1. CSi<sub>5</sub> (space group P2/m): DFT (r2SCAN) formation energy 0.26 eV/atom